First-principles data

crystal & space group & method & remark & enthalpy of formation [eV/atom] \\
\hline
tetragonal W-Pt-Cu-Ag compound W$_2$Pt$_6$Cu$_3$Ag & I4mm, no. 107 & OFR2 & doubtful: it includes the strain energy of another functional's geometry & -0.18 \\